First-principles data

| Compound | System | Theory | Result |
|---|---|---|---|
| gas-phase reaction HfCp2Cl2 + Si(NH2)4 → Hf(NHSi(NH2)3)Cp2Cl + HCl | second reactant: a molecular model of an amino group; surface modeled: silicon nitride | ωB97X-D3(BJ) | Hf-N distance (new bond in the first product) 2.06 Å; Hf-N Mayer bond order (new bond in the first product) 1.08; Hirshfeld charge on the Hf in the first product 0.56 e; H-Cl distance (new bond in the second product) 1.28 Å; H-Cl Mayer bond order (new bond in the second product) 0.99 |
| gaseous Hf(NiPr2)(OMe)3 | name: (diisopropylamido)trimethoxohafnium | ωB97X-D3(BJ) | Hf-N distance 2.060 Å; shortest Hf-O distance (center to ligand) 1.928 Å; longest Hf-O distance (center to ligand) 1.939 Å; smallest N-Hf-O angle 106 degrees; largest N-Hf-O angle 112 degrees; smallest O-Hf-O angle 109 degrees |